Simulation summary

The (311) surface of VPt3 in Pm-3m (4.7 Å film) was studied in DFT-PBEsol, where its mean nearest-neighbour distance equals 2.423 Å, its slab thickness between the outermost nuclei equals 3.064 Å and its shortest nearest-neighbor distance equals 2.328 Å. Within DFT (r2SCAN), the (100) surface of Lu2Ni2In in P4/mbm (10.8 Å film) is found to have a mean nearest-neighbour distance of 2.628 Å, a slab thickness between the outermost nuclei of 9.528 Å and a shortest nearest-neighbor distance of 2.470 Å. A (100) slab of orthorhombic PtCa$_{2}$O$_{4}$ in Pbam (thickness t = 11.4 Å) was studied in hybrid DFT (HSE06), where its mean nearest-neighbour distance equals 2.083 Å, its slab thickness between the outermost nuclei equals 10.70 Å and its shortest nearest-neighbor distance equals 1.971 Å. The (110) surface of VW2GeSi5 in I4mm (9.0 Å film) was studied in DFT (r2SCAN), where its mean nearest-neighbour distance equals 2.515 Å, its slab thickness between the outermost nuclei equals 7.105 Å and its shortest nearest-neighbor distance equals 2.457 Å. Within HSE06+D3, a two-dimensional structure of trigonal CuI in P$\bar{3}$m1 (1L) is found to have a mean nearest-neighbour distance of 2.625 Å, a height difference Δz between the highest and lowest atoms of 3.759 Å and a unit-cell parameter a of 4.186 Å. Within hybrid DFT (HSE06), a (110) slab of tetragonal CdBeSe$_{2}$ in I$\bar{4}$2d (thickness t = 8.0 Å) is found to have a mean nearest-neighbour distance of 2.292 Å, a slab thickness between the outermost nuclei of 6.790 Å and a shortest nearest-neighbor distance of 2.142 Å. Within DFT (r2SCAN), a (100) slab of tetragonal IrY$_{2}$Si$_{2}$ in P4/mbm (thickness t = 9.7 Å) is found to have a mean nearest-neighbour distance of 2.658 Å, a slab thickness between the outermost nuclei of 8.660 Å and a shortest nearest-neighbor distance of 2.446 Å. A (11$\bar{2}$0) slab of hexagonal AlIn$_{3}$O$_{6}$ in P$\bar{6}$m2 (thickness t = 3.4 Å) was studied in hybrid DFT (HSE06), where its mean nearest-neighbour distance equals 1.926 Å, its slab thickness between the outermost nuclei equals 2.118 Å and its shortest nearest-neighbor distance equals 1.727 Å. A (010) slab of monoclinic Ga$_{4}$P$_{3}$Sb in Cm (thickness t = 5.9 Å) was studied in hybrid DFT (HSE06), where its mean nearest-neighbour distance equals 2.382 Å, its slab thickness between the outermost nuclei equals 4.851 Å and its shortest nearest-neighbor distance equals 2.313 Å. Within DFT (r2SCAN), the (110) surface of Nb2V2C3 in C2/m (8.7 Å film) is found to have a mean nearest-neighbour distance of 2.027 Å, a slab thickness between the outermost nuclei of 7.792 Å and a shortest nearest-neighbor distance of 1.957 Å. The (100) surface of BaRhGe3 in I4mm (11.3 Å film) was studied in DFT (r2SCAN), where its mean nearest-neighbour distance equals 2.655 Å, its slab thickness between the outermost nuclei equals 9.330 Å and its shortest nearest-neighbor distance equals 2.417 Å. The (010) surface of MnAlB in C2/m (4.4 Å film) was studied in DFT (r2SCAN), where its mean nearest-neighbour distance equals 1.968 Å, its slab thickness between the outermost nuclei equals 3.216 Å and its shortest nearest-neighbor distance equals 1.607 Å. The (111) surface of Sc2Ni6B in Fm-3m (17.3 Å film) was studied in DFT (r2SCAN), where its mean nearest-neighbour distance equals 2.103 Å, its slab thickness between the outermost nuclei equals 15.43 Å and its shortest nearest-neighbor distance equals 1.931 Å. The (11-20) surface of Cd2Hg3S2Te3 in R3m (8.8 Å film) was studied in DFT (r2SCAN), where its mean nearest-neighbour distance equals 2.631 Å, its slab thickness between the outermost nuclei equals 7.731 Å and its shortest nearest-neighbor distance equals 2.477 Å. Within DFT-PBEsol, a (100) slab of Ni$_{3}$Rh (film thickness ca. 8 Å, {0001} surface in the underlying hexagonal setting, Fe substitution at the outermost Ni positions) is found to have a mean nearest-neighbour distance of 2.489 Å, a height difference Δz between the highest and lowest atoms of 6.183 Å and a minimum distance d$_{min}$ from a substitution site to any atom in the rest of the slab of 2.492 Å. Within DFT-PBEsol, a (100) slab of monoclinic Cr$_{2}$Zr$_{3}$N$_{5}$ in C2/m (thickness t = 13.1 Å) is found to have a mean nearest-neighbour distance of 2.082 Å, a slab thickness between the outermost nuclei of 12.09 Å and a shortest nearest-neighbor distance of 1.960 Å. A (100) slab of orthorhombic MoYO$_{3}$ in Pnma (thickness t = 5.9 Å) was studied in DFT (r2SCAN) (remark: not the ground state; doubtful: the cell's symmetry or starting geometry may have kept it from a lower structure), where its mean nearest-neighbour distance equals 1.988 Å, its slab thickness between the outermost nuclei equals 4.541 Å and its shortest nearest-neighbor distance equals 1.833 Å. Within DFT (r2SCAN), a (010) slab of orthorhombic NiPt$_{5}$GeSi$_{2}$ in Amm2 (thickness t = 17.3 Å) is found to have a mean nearest-neighbour distance of 2.387 Å, a slab thickness between the outermost nuclei of 15.52 Å and a shortest nearest-neighbor distance of 2.273 Å. The (11-20) surface of KLiTlSb in R3m (4.7 Å film) was studied in hybrid DFT (HSE06), where its mean nearest-neighbour distance equals 2.951 Å, its slab thickness between the outermost nuclei equals 3.376 Å and its shortest nearest-neighbor distance equals 2.635 Å. Within DFT-PBEsol, a (11$\bar{2}$0) slab of hexagonal SnInSb in P6$_{3}$mc (thickness t = 6.4 Å) is found to have a mean nearest-neighbour distance of 2.927 Å, a slab thickness between the outermost nuclei of 4.604 Å and a shortest nearest-neighbor distance of 2.875 Å. Within DFT-PBEsol, a (101) slab of BiLu$_{2}$O$_{2}$ (thickness t ≈ 7 Å (ordered-cell indices), Sc substitution at the outermost Lu sites) is found to have a mean nearest-neighbour distance of 2.258 Å, a height difference Δz between the highest and lowest atoms of 5.626 Å and a minimum distance d$_{min}$ from a substitution site to any atom in the rest of the slab of 1.934 Å. A (100) slab of tetragonal FeHfGe in I4/mmm (thickness t = 5.6 Å) was studied in DFT-PBEsol, where its mean nearest-neighbour distance equals 2.521 Å, its slab thickness between the outermost nuclei equals 3.940 Å and its shortest nearest-neighbor distance equals 2.435 Å. Within DFT-PBEsol, a (001) slab of cubic PdPS in P2$_{1}$3 (thickness t = 5.8 Å) is found to have a mean nearest-neighbour distance of 2.163 Å, a slab thickness between the outermost nuclei of 4.144 Å and a shortest nearest-neighbor distance of 2.084 Å. Within DFT (r2SCAN), a (110) slab of tetragonal Fe$_{4}$NbHf$_{5}$ in P4/mmm (thickness t = 8.8 Å) is found to have a mean nearest-neighbour distance of 2.627 Å, a slab thickness between the outermost nuclei of 6.736 Å and a shortest nearest-neighbor distance of 2.524 Å. A (110) slab of tetragonal Bi$_{2}$InY in P4/mmm (thickness t = 8.8 Å) was studied in DFT (r2SCAN), where its mean nearest-neighbour distance equals 3.180 Å, its slab thickness between the outermost nuclei equals 6.089 Å and its shortest nearest-neighbor distance equals 3.073 Å. Within r2SCAN+D3(BJ), a two-dimensional structure of monoclinic Mo$_{3}$NbS$_{8}$ in Cm (1L) is found to have a mean nearest-neighbour distance of 2.407 Å, a height difference Δz between the highest and lowest atoms of 3.118 Å, a unit-cell parameter a of 3.227 Å and a lattice constant b of 11.18 Å. A (100) slab of tetragonal Mn$_{2}$ErSi$_{2}$ in I4/mmm (thickness t = 3.8 Å) was studied in DFT-PBEsol, where its mean nearest-neighbour distance equals 2.457 Å, its slab thickness between the outermost nuclei equals 2.378 Å and its shortest nearest-neighbor distance equals 2.341 Å. The (110) surface of AgCu9 in Pmmm (4.2 Å film) was studied in DFT (r2SCAN), where its mean nearest-neighbour distance equals 2.489 Å, its slab thickness between the outermost nuclei equals 2.446 Å and its shortest nearest-neighbor distance equals 2.460 Å. A (010) slab of monoclinic IrBa$_{6}$O$_{2}$ in C2/m (thickness t = 4.4 Å) was studied in DFT (r2SCAN), where its mean nearest-neighbour distance equals 2.483 Å, its slab thickness between the outermost nuclei equals 3.053 Å and its shortest nearest-neighbor distance equals 2.386 Å. Within DFT (r2SCAN), a (110) slab of tetragonal AuZr$_{3}$ in P4/mmm (thickness t = 6.8 Å) is found to have a mean nearest-neighbour distance of 2.950 Å, a slab thickness between the outermost nuclei of 4.540 Å and a shortest nearest-neighbor distance of 2.879 Å. Within DFT-PBEsol, a (110) slab of monoclinic AlV$_{8}$Ge$_{2}$ in C2/m (thickness t = 7.9 Å) is found to have a mean nearest-neighbour distance of 2.416 Å, a slab thickness between the outermost nuclei of 6.904 Å and a shortest nearest-neighbor distance of 2.266 Å. Within DFT (r2SCAN), the (001) surface of SrIn2Bi in Pmmn (15.2 Å film) is found to have a mean nearest-neighbour distance of 3.176 Å, a slab thickness between the outermost nuclei of 13.52 Å and a shortest nearest-neighbor distance of 2.903 Å.